Computed values

We ran r2SCAN+U+rVV10 on Br6CrRb3 (space group R-3c, No. 167) and found that its elastic constant (C11) is 33.2 GPa, its elastic constant (C12) is 12.0 GPa, its elastic constant (C13) is 8.6 GPa, its elastic constant (C33) is 10.1 GPa, its elastic constant (C44) is 6.2 GPa and its elastic constant (C14) is -2.4 GPa.